We ran TASK on r2SCAN geometries on bulk GaN (P63mc) in which tin occupies 6.25% of the nitrogen positions (impurity density 2.7×10²¹ cm⁻³) (regularly spaced neutral dopants, constrained to the pristine r2SCAN cell, no SO coupling) (remark: not checked against measurements; one dopant per cell can't show mixed charge states) and found that its free carriers per dopant in the host bands is 0.00. We ran HSE06 on r2SCAN geometries on InGaZnO4 in the R3m structure with 11.1% Ce occupancy of the In positions (dopant density 1.4×10²¹ cm⁻³) (Ga and Zn on separate crystal planes, periodically arranged neutral dopants, cell fixed to the undoped r2SCAN one, spin-orbit interaction omitted) (remark: not checked against measurements; one dopant per cell can't show mixed charge states) and found that its free carriers per dopant in the host bands is 0.00. When W-doped rutile GeO2 (P42/mnm) with 2.08% of the Ge sites substituted (7.5×10²⁰ cm⁻³) (supercell with periodic neutral dopants, lattice constants from r2SCAN for the undoped host, mmm site, no spin-orbit) is calculated with TASK on r2SCAN geometries (remark: not checked against measurements; another form is close in energy, and other methods may prefer it; one dopant per cell can't show mixed charge states), the free carriers per dopant in the host bands is 0.00. When 2H-MoTe2 (P63/mmc) with Ru on 4.17% of the Mo sites (5.4×10²⁰ cm⁻³) (bulk layered crystal, periodic array of neutral dopants, at the undoped r2SCAN+rVV10 lattice, site symmetry mm2, no spin-orbit coupling) is calculated with r2SCAN on r2SCAN+rVV10 geometries (remark: not checked against measurements; another form is close in energy, and other methods may prefer it; one dopant per cell can't show mixed charge states), the free carriers per dopant in the host bands is 0.00.